At the DFT-r2SCAN level, BaSrLaBiO$_{6}$ (space group Cm) shows an onset of strong absorption (10 per μm) of 3.233 eV, a reflectance at 589 nm of 14.26 %, a refractive index at 589 nm of 2.213, an extinction coefficient at 589 nm of 0.000, a refractive index at 193 nm of 2.916 and an extinction coefficient at 193 nm of 0.822.
According to GW (G0W0 from HSE06), Y$_{6}$ScAlN$_{8}$ (space group P2/m) has an onset of strong absorption (10 per μm) of 2.049 eV, a reflectance at 589 nm of 29.42 %, a refractive index at 589 nm of 3.273, an extinction coefficient at 589 nm of 0.538, a refractive index at 193 nm of 2.593 and an extinction coefficient at 193 nm of 1.086.
At the BEEF-vdW level, Ba2CoZnO2S2 (space group P3m1) shows an onset of strong absorption (10 per μm) of 2.689 eV, a reflectance at 589 nm of 16.46 %, a refractive index at 589 nm of 2.356, an extinction coefficient at 589 nm of 0.135, a refractive index at 193 nm of 2.235 and an extinction coefficient at 193 nm of 1.381.
According to DFT-r2SCAN, Bi$_{2}$SbS$_{2}$ (space group C2/m) has an onset of strong absorption (10 per μm) of 1.286 eV, a reflectance at 589 nm of 41.34 %, a refractive index at 589 nm of 4.314, an extinction coefficient at 589 nm of 1.086, a refractive index at 193 nm of 0.847 and an extinction coefficient at 193 nm of 2.005.
At the DFT-r2SCAN level, MgPbHg$_{6}$Se$_{8}$ (space group Pm) (with the lattice vectors of CdPbHg$_{6}$Se$_{8}$) shows an onset of strong absorption (10 per μm) of 1.753 eV, a reflectance at 589 nm of 29.60 %, a refractive index at 589 nm of 3.166, an extinction coefficient at 589 nm of 0.795, a refractive index at 193 nm of 2.068 and an extinction coefficient at 193 nm of 1.619.
At the DD-RSH-CAM level, NaBrF$_{2}$ (space group R-3m) (-1.2% (0001) biaxial strain) shows an onset of strong absorption (10 per μm) of 9.396 eV, a reflectance at 589 nm of 3.878 %, a refractive index at 589 nm of 1.490, an extinction coefficient at 589 nm of 0.000, a refractive index at 193 nm of 1.613 and an extinction coefficient at 193 nm of 0.001.
At the DFT-PBEsol level, Ag$_{2}$CaSiS$_{4}$ (space group Pmn2$_{1}$) (+3% (001) biaxial strain) shows an onset of strong absorption (10 per μm) of 2.961 eV, a reflectance at 589 nm of 23.62 %, a refractive index at 589 nm of 2.891, an extinction coefficient at 589 nm of 0.037, a refractive index at 193 nm of 1.994 and an extinction coefficient at 193 nm of 1.442.
In the lab, unstrained SnS (orthorhombic) shows a refractive index of 3.6 (single crystal, infrared, extrapolated to zero wavelength, excluding lattice and free-carrier parts, infrared reflection). According to HSEsol, TlI-type tin monosulfide (+0.8% uniaxial strain parallel to [010]) has an onset of strong absorption (10 per μm) of 1.572 eV, a reflectance at 589 nm of 47.44 %, a refractive index at 589 nm of 4.999, an extinction coefficient at 589 nm of 1.434, a refractive index at 193 nm of 1.353 and an extinction coefficient at 193 nm of 2.166.
At the TPSS level, Ti$_{2}$SiGeO$_{8}$ (space group I-4m2) shows an onset of strong absorption (10 per μm) of 3.084 eV, a reflectance at 589 nm of 20.73 %, a refractive index at 589 nm of 2.672, an extinction coefficient at 589 nm of 0.000, a refractive index at 193 nm of 1.663 and an extinction coefficient at 193 nm of 1.438.
At the DFT-r2SCAN level, ε-FeSi (space group P213) (-1.5% biaxial strain in the (110) plane) shows an onset of strong absorption (10 per μm) of 0.840 eV, a reflectance at 589 nm of 48.26 %, a refractive index at 589 nm of 4.298, an extinction coefficient at 589 nm of 2.271, a refractive index at 193 nm of 2.974 and an extinction coefficient at 193 nm of 2.245.
At the HSE06+D3(BJ) level, LuInS$_{3}$ (space group Cmc2$_{1}$) shows an onset of strong absorption (10 per μm) of 3.950 eV, a reflectance at 589 nm of 17.81 %, a refractive index at 589 nm of 2.461, an extinction coefficient at 589 nm of 0.000, a refractive index at 193 nm of 2.325 and an extinction coefficient at 193 nm of 1.473.
In experiments on unstrained SiO2 (moganite, C2/c), the refractive index is 1.52 (at 589 nm, mean index). At the DFT-HSE06 level, coesite (silica) (-1% (100) biaxial strain) shows an onset of strong absorption (10 per μm) of 9.428 eV, a reflectance at 589 nm of 4.679 %, a refractive index at 589 nm of 1.552, an extinction coefficient at 589 nm of 0.000, a refractive index at 193 nm of 1.651 and an extinction coefficient at 193 nm of 0.000.
According to PBE0-1/3, Li4CdN2 (space group C2/m) (+1.2% biaxial strain in the (0001) plane) has an onset of strong absorption (10 per μm) of 4.066 eV, a reflectance at 589 nm of 15.76 %, a refractive index at 589 nm of 2.317, a refractive index at 193 nm of 1.820 and an extinction coefficient at 193 nm of 1.311.
According to DFT-HSE06, LiCa$_{2}$AgCl$_{6}$ (space group R3) has an onset of strong absorption (10 per μm) of 6.825 eV, a reflectance at 589 nm of 6.930 %, a refractive index at 589 nm of 1.715, an extinction coefficient at 589 nm of 0.000, a refractive index at 193 nm of 2.117 and an extinction coefficient at 193 nm of 0.103.
When Ar (Fm-3m) is measured, the refractive index is 1.29 (solid, at 488 nm, 60 K). At the HLE16 level, fcc Ar (space group Fm-3m) shows an onset of strong absorption (10 per μm) of 11.94 eV, a reflectance at 589 nm of 1.357 %, a refractive index at 589 nm of 1.264, an extinction coefficient at 589 nm of 0.000, a refractive index at 193 nm of 1.298 and an extinction coefficient at 193 nm of 0.000.
According to HSE03, antimony oxychloride (SbOCl) (space group P4/nmm) (with the lattice vectors of SbOBr) has an onset of strong absorption (10 per μm) of 4.372 eV, a reflectance at 589 nm of 17.20 %, a refractive index at 589 nm of 2.417, an extinction coefficient at 589 nm of 0.000, a refractive index at 193 nm of 2.755 and an extinction coefficient at 193 nm of 2.097.
Experimentally, PbS (galena, Fm-3m) at ambient pressure has a refractive index of 4.3 (at 589 nm). At the r²SCAN+rVV10 level, lead sulfide (PbS) (space group Cmcm) (at 6 GPa) shows an onset of strong absorption (10 per μm) of 1.933 eV, a reflectance at 589 nm of 45.90 %, a refractive index at 589 nm of 5.051, a refractive index at 193 nm of 1.306 and an extinction coefficient at 193 nm of 2.181.
At the DFT-r2SCAN level, CdZn$_{3}$O$_{4}$ (space group R-3m) (-1% (0001) biaxial strain) shows an onset of strong absorption (10 per μm) of 2.971 eV, a reflectance at 589 nm of 17.48 %, a refractive index at 589 nm of 2.436, an extinction coefficient at 589 nm of 0.050, a refractive index at 193 nm of 2.082 and an extinction coefficient at 193 nm of 0.839.
According to DFT-PBEsol, Sr$_{2}$ZnPSb (space group Cmc2$_{1}$) (at 4 GPa) has an onset of strong absorption (10 per μm) of 1.611 eV, a reflectance at 589 nm of 40.88 %, a refractive index at 589 nm of 4.203, an extinction coefficient at 589 nm of 1.169, a refractive index at 193 nm of 1.263 and an extinction coefficient at 193 nm of 1.923.
According to mBJ, Cu$_{2}$SO$_{3}$ (space group P2$_{1}$/c) (+1.6% (010) biaxial strain) has an onset of strong absorption (10 per μm) of 2.856 eV, a reflectance at 589 nm of 15.02 %, a refractive index at 589 nm of 2.265, an extinction coefficient at 589 nm of 0.003, a refractive index at 193 nm of 1.517 and an extinction coefficient at 193 nm of 0.376.
According to DFT (LDA), Sr$_{2}$TeI$_{2}$ (space group P-3m1) has an onset of strong absorption (10 per μm) of 3.169 eV, a reflectance at 589 nm of 17.27 %, a refractive index at 589 nm of 2.422, an extinction coefficient at 589 nm of 0.000, a refractive index at 193 nm of 1.712 and an extinction coefficient at 193 nm of 1.724.
At the rev-vdW-DF2 level, carbon ditelluride (CTe$_{2}$) (space group Cmce) shows an onset of strong absorption (10 per μm) of 0.994 eV, a reflectance at 589 nm of 42.42 %, a refractive index at 589 nm of 3.288, an extinction coefficient at 589 nm of 2.111, a refractive index at 193 nm of 2.087 and an extinction coefficient at 193 nm of 1.273.
At the DFT-HSE06 level, Sn$_{3}$GeTe$_{4}$ (space group P2/c) (+3% uniaxial deformation along [001], cell otherwise fixed) shows an onset of strong absorption (10 per μm) of 1.018 eV, a reflectance at 589 nm of 71.17 %, a refractive index at 589 nm of 4.354, an extinction coefficient at 589 nm of 5.634, a refractive index at 193 nm of 1.331 and an extinction coefficient at 193 nm of 1.629.
According to DFT-r2SCAN, SnCdSSe (space group P2/m) (-1.6% biaxial strain in the (001) plane) has an onset of strong absorption (10 per μm) of 1.484 eV, a reflectance at 589 nm of 47.77 %, a refractive index at 589 nm of 4.003, a refractive index at 193 nm of 1.135 and an extinction coefficient at 193 nm of 1.885.
Measurements on Al4CO4 (orthorhombic) find a refractive index of 1.985 (at 589 nm, least principal value). At the DFT-r2SCAN level, aluminum tetraoxycarbide (Al$_{4}$CO$_{4}$) (space group Cmc2$_{1}$) shows an onset of strong absorption (10 per μm) of 5.669 eV, a reflectance at 589 nm of 8.332 %, a refractive index at 589 nm of 1.812, an extinction coefficient at 589 nm of 0.000, a refractive index at 193 nm of 2.276 and an extinction coefficient at 193 nm of 0.397.
Experimentally, MoSe2 (2H, P63/mmc) at ambient pressure has a refractive index of 4.93 (at 590 nm, Kramers-Kronig reflectivity). At the GW (G0W0 from PBEsol) level, MoSe2 (space group P-6m2) (at 2 GPa) shows an onset of strong absorption (10 per μm) of 2.029 eV, a reflectance at 589 nm of 41.63 %, a refractive index at 589 nm of 4.556, an extinction coefficient at 589 nm of 0.593, a refractive index at 193 nm of 1.573 and an extinction coefficient at 193 nm of 2.428.
At the LAK level, sodium oxide (Na$_{2}$O) (space group Pnma) shows an onset of strong absorption (10 per μm) of 3.565 eV, a reflectance at 589 nm of 7.420 %, a refractive index at 589 nm of 1.749, an extinction coefficient at 589 nm of 0.000, a refractive index at 193 nm of 1.777 and an extinction coefficient at 193 nm of 0.527.
At the PBEsol+U level, Sr$_{3}$MoO$_{6}$ (space group C2/m) shows an onset of strong absorption (10 per μm) of 3.257 eV, a reflectance at 589 nm of 17.07 %, a refractive index at 589 nm of 2.408, an extinction coefficient at 589 nm of 0.000, a refractive index at 193 nm of 2.491 and an extinction coefficient at 193 nm of 0.524.
At the DFT-PBEsol level, Pb$_{3}$Be$_{3}$S$_{2}$Se$_{4}$ (space group Cm) shows an onset of strong absorption (10 per μm) of 1.824 eV, a reflectance at 589 nm of 33.51 %, a refractive index at 589 nm of 3.626, an extinction coefficient at 589 nm of 0.644, a refractive index at 193 nm of 1.646 and an extinction coefficient at 193 nm of 2.071.
At the DFT-HSE06 level, MgZnGa$_{2}$Al$_{2}$O$_{8}$ (space group Imm2) shows an onset of strong absorption (10 per μm) of 6.299 eV, a reflectance at 589 nm of 7.195 %, a refractive index at 589 nm of 1.733, an extinction coefficient at 589 nm of 0.000, a refractive index at 193 nm of 1.956 and an extinction coefficient at 193 nm of 0.169.
Experimentally, unstrained CdTe (F-43m) has a refractive index of 2.67 (at 2000 nm). At the DFT-HSE06 level, cinnabar cadmium telluride (+1.2% shear deformation between [11-20] and [0001]) (remark: doubtful) shows an onset of strong absorption (10 per μm) of 2.733 eV, a reflectance at 589 nm of 32.75 %, a refractive index at 589 nm of 3.654, an extinction coefficient at 589 nm of 0.273, a refractive index at 193 nm of 1.409 and an extinction coefficient at 193 nm of 2.395.
Experimentally, KCN (Fm-3m) has a refractive index of 1.41 (single crystal, at 589 nm, 298 K). According to DFT-PBEsol, potassium cyanide (KCN) (space group Cc) has an onset of strong absorption (10 per μm) of 6.020 eV, a reflectance at 589 nm of 5.067 %, a refractive index at 589 nm of 1.581, an extinction coefficient at 589 nm of 0.000, a refractive index at 193 nm of 1.997 and an extinction coefficient at 193 nm of 0.312.